Computed values

HSE06 hybrid DFT predicts that the Si_Sb defect in stibnite antimony(III) sulfide [Pnma] (Wyckoff position 4c, coordinated by 5 S at an average distance of 2.70 Å) has a d_min(Si–S), q = +1 of 2.10 angstrom, a Si displacement from the ideal lattice site, charge state +1 of 1.06 angstrom, a d_min(Si–S), q = -1 of 2.27 angstrom and a Si displacement from the ideal lattice site, charge state -1 of 0.17 angstrom.